Formula  Space group  Method  ΔH_f [eV/atom]
monoclinic C10H7ClN2O2  P21, #4  r²SCAN+rVV10  -0.16
cubic Sr-Y-Co compound SrY3Co  Pm-3m, #221  DFT-r2SCAN  0.05